Mg3CdZn2As4 (space group P42mc) was studied in G0W0@r²SCAN (with r²SCAN's spin-orbit coupling added), where its computed G0W0+SOC direct band gap equals 1.03 eV and its computed difference between the direct and fundamental band gaps (G0W0+SOC) equals 0.00 eV.
Within r2SCAN, Th2Ge3Te (space group Ama2) is found to have a crystal density of 8.77 g/cm3, a cohesive energy E$_{c}$ of 5.20 eV atom⁻¹ and a N(E$_{F}$) of 0.148 per eV per atom.